DFT results

Crystal, Case, Theory, Remark, (+2/0) charge transition level above the VBM of amorphous In₂O₃ [eV]
V_O with 2 La replacing 2 adjacent Hf near the a-HfO₂/a-In₂O₃ interface, "in the amorphous HfO₂, 5.4 Å away from interface 1", DFT (r2SCAN), one site in one model; the same calculation in HSE06 missed its lab check, 0.44